Simulation summary

According to learned potential, on a structure that it relaxed and DFT didn't, the (001) surface of TaNi2Cu (C2/m) has a ΔE_H* (MLFF energy and relaxation, not DFT-relaxed) of -0.23 eV, an OH adsorption energy from a machine learning potential (structure relaxed with that potential, not DFT) of -0.06 eV and an adsorption energy difference (H minus OH) from a machine-learning interatomic potential at its own optimized geometry without DFT reoptimization of -0.17 eV. At the DFT (r2SCAN) level, a (0 0 1)-oriented CuTaS₃ surface (Pnma, orthorhombic) shows an ionization potential (IP) of 5.75 eV.